Calculated properties

crystal	space group	case	functional	lattice thermal conductivity along c at 300 K by the Boltzmann equation in r2SCAN [W/(m K)]
Ba<sub>2</sub>CdSe<sub>3</sub>	Pnma	temperature: 300	r2SCAN+rVV10	1.05